Simulation summary

crystal & symmetry & method & C$_{44}$ [GPa] & C$_{55}$ [GPa] & C$_{66}$ [GPa] & C$_{15}$ [GPa] & C$_{25}$ [GPa] & C$_{35}$ [GPa] \\
\hline
MoAs$_{2}$S & C2/m & r²SCAN & 52.0 & 34.5 & 28.9 & -1.3 & -7.7 & -11.3 \\